First-principles data

1. KCuCrF6 [I-4m2, No. 119]: DFT-r2SCAN largest atomic moment 2.40 μB, magnetisation 0.00 T
2. Cu2VO3(PO4) [Cm, No. 8]: DFT-r2SCAN lead of parallel spins over the best other order -9 meV per magnetic atom
3. ThMnCoAs2 [I4/mmm, No. 139]: DFT-r2SCAN magnetic moment 0.00 μB per atom
4. L21 Co2CrAl: DFT-PBE density 7.03 g/cm³, energy above competing phases 60 meV/atom, cohesive energy 4.64 eV/atom, states at Fermi level 0.99 per eV per atom
5. Rh4B [Cmcm, No. 63]: DFT-r2SCAN formation energy -0.12 eV per atom
6. LiZnAlF6 [P-31c]: DFT-r2SCAN magnetic moment 0.00 μB per atom
7. KMnGa2O5 [C2/m, No. 12]: r²SCAN+U volume 12.6 Å³ per atom
8. LiAlS2 [I-42d]: the Bethe-Salpeter equation (on r²SCAN's bands) binding energy of the lowest singlet exciton by the Bethe-Salpeter equation 0.287 eV, height of the lowest singlet exciton above the lowest triplet 60.4 meV